Computed values

Crystal  Symmetry  System  Theory  Remark  Result
MgCuO2  P3m1  -  GGA-PBEsol  -  average DOS within approximately ±0.4 eV of the Fermi level 0.561 states/eV per atom
monoclinic Sn3CGe2  Cm  -  GGA-PBEsol  -  average DOS within approximately ±0.4 eV of the Fermi level 0.166 states/eV per atom
trigonal Ti8Mo4CN3  P-3m1  constrained to the Zr8Mo4CN3 lattice  r2SCAN+D3(BJ)-ATM+SOC  -  average DOS within approximately ±0.4 eV of the Fermi level 1.104 states/eV per atom
cubic Cu3S4 (copper sulfide)  Fd-3m  constrained to the Co3S4 lattice  r2SCAN meta-GGA  -  average DOS within approximately ±0.4 eV of the Fermi level 0.669 states/eV per atom
trigonal TiCo6Ge3Si3  P3m1  -  RPBE  -  average DOS within approximately ±0.4 eV of the Fermi level 0.765 states/eV per atom; spin polarization near the Fermi level -1.03 %; maximum local spin moment 0.287 μ_B
orthorhombic MoW2S9 (molybdenum tungsten sulfide)  Cmmm  -  r2SCAN meta-GGA  -  average DOS within approximately ±0.4 eV of the Fermi level 0.550 states/eV per atom
tetragonal WVSi4 (tungsten vanadium silicide)  I41/amd  -  GGA-PBE  -  average DOS within approximately ±0.4 eV of the Fermi level 0.321 states/eV per atom
monoclinic MoNbTi2O8 (molybdenum niobium titanium oxide)  C2/m  P = 4 GPa  LDA+U  -  average DOS within approximately ±0.4 eV of the Fermi level 0.232 states/eV per atom; spin polarization near the Fermi level 16.52 %; maximum local spin moment 1.761 μ_B
orthorhombic HfZr2N3 (hafnium zirconium nitride)  Cmcm  -  GGA-PBE  doubtful  average DOS within approximately ±0.4 eV of the Fermi level 0.306 states/eV per atom
trigonal Zr2Nb4C3N3  P3m1  -  GGA-PBEsol  -  average DOS within approximately ±0.4 eV of the Fermi level 0.298 states/eV per atom
trigonal Au5Hg intermetallic  P3m1  -  GGA-PBE  -  average DOS within approximately ±0.4 eV of the Fermi level 0.300 states/eV per atom
Ti3NbO8  P2/m  -3% biaxial strain in the (100) plane  rVV10  doubtful  average DOS within approximately ±0.4 eV of the Fermi level 0.279 states/eV per atom
cubic Pd3Al7 intermetallic  Im-3m  -  r2SCAN meta-GGA  -  average DOS within approximately ±0.4 eV of the Fermi level 0.222 states/eV per atom
monoclinic CoNi3Si8 (cobalt nickel silicide)  C2/m  -  DFT-LDA  -  average DOS within approximately ±0.4 eV of the Fermi level 0.197 states/eV per atom
orthorhombic Hf3Ni2Si3 (hafnium nickel silicide)  Cmcm  biaxial ε∥ = +0.5%, (001) plane  optB88-vdW  -  average DOS within approximately ±0.4 eV of the Fermi level 0.469 states/eV per atom
monoclinic ScNi6C2Te2  Pm  biaxial ε∥ = +2.4%, (100) plane  r2SCAN meta-GGA  -  average DOS within approximately ±0.4 eV of the Fermi level 0.538 states/eV per atom
orthorhombic Co3PdSi8 (cobalt palladium silicide)  Cmmm  P = 4 GPa  GGA-PBE  -  average DOS within approximately ±0.4 eV of the Fermi level 0.280 states/eV per atom
monoclinic Os3NiSb3As5  Pm  biaxially strained by -3% in the (001) plane, cell otherwise fixed  r2SCAN meta-GGA  -  average DOS within approximately ±0.4 eV of the Fermi level 0.237 states/eV per atom
monoclinic VMo3Te2S6  Pm  -  rVV10  -  average DOS within approximately ±0.4 eV of the Fermi level 0.425 states/eV per atom
tetragonal Hf2ZrNbO8 (hafnium zirconium niobium oxide)  P-4m2  -  GGA-PBEsol  doubtful  average DOS within approximately ±0.4 eV of the Fermi level 0.258 states/eV per atom
trigonal WTa3Se4Te4  P3m1  uniaxial [0001] strain of +0.5%  rVV10  doubtful  average DOS within approximately ±0.4 eV of the Fermi level 0.601 states/eV per atom
rhombohedral Zr4Ti2NbN7 (zirconium titanium niobium nitride)  R-3m  biaxial ε∥ = -1%, (0001) plane  GGA-PBE  -  average DOS within approximately ±0.4 eV of the Fermi level 0.388 states/eV per atom; strain energy 3.018 meV per atom; average of the two in-plane principal stresses (tension taken as positive) -4.429 GPa
tetragonal CoNi4Si10 (cobalt nickel silicide)  I4/m  biaxial ε∥ = +1%, (001) plane  GGA-PBEsol  -  average DOS within approximately ±0.4 eV of the Fermi level 0.238 states/eV per atom; average of the two in-plane principal stresses (tension taken as positive) 1.958 GPa
monoclinic PtPdAu2 intermetallic  P2/m  uniaxial [100] strain of +0.75%  GGA-PBEsol  doubtful: the average over energy may be far from the value at the Fermi level itself, and can even change the other way  average DOS within approximately ±0.4 eV of the Fermi level 0.651 states/eV per atom